Simulation summary

With HSE06, we obtain for RbCd<sub>4</sub>P<sub>2</sub>As in P4/mmm a volume of 26.6 Å³/atom.

With r2SCAN+rVV10, we obtain for Sn<sub>2</sub>GePb<sub>9</sub> in P3m1 a volume of 38.2 Å³/atom.

Calculations on MgCdHg<sub>2</sub>SeTe<sub>3</sub> in Cm with WC (remark: doubtful: it includes the strain energy of another functional's geometry) yield an enthalpy of mixing ΔH<sub>mix</sub> from the Cm end members MgCd<sub>3</sub>SeTe<sub>3</sub> and MgHg<sub>3</sub>SeTe<sub>3</sub> of -2.149 meV/atom.

Calculations on Mg<sub>3</sub>Cd<sub>3</sub>Se<sub>2</sub>Te<sub>4</sub> in P3m1 (under biaxial strain of +1% in the (0001) plane, other dimensions fixed) with PBEsol yield a strain energy per atom of 1.823 meV/atom and a mean biaxial stress (tension positive) of 0.914 GPa.

Calculations on AuGeAs<sub>2</sub> in C2/m (under biaxial strain of +3% in the (100) plane, other dimensions fixed) with PBEsol (remark: without LO-TO splitting) yield a highest optical phonon frequency at Γ of 223 cm^-1.

With MS-PBEl, we obtain for ordered Ru<sub>2</sub>Ge<sub>0.5</sub>Si<sub>0.5</sub> in P4/mmm a theoretical band gap E<sub>g</sub> of 0.00 eV.

With r2SCAN, we obtain for SrAg<sub>4</sub>In in F-43m (at the lattice parameters of SrPt<sub>4</sub>In) a total EPC strength λ of 0.369 and an electronic mean free path at room temperature of 8.075 nm.

Calculations on LaLi5F8 in I-4m2 with HSE06 yield a calculated density of 3.470 g/cm3, a mean nearest-neighbor separation of 1.947 Å, an a-axis length of 6.910 Å, a c-axis lattice parameter of 6.526 Å and an average Li-site bond length (4 nearest neighbors) of 1.974 Å.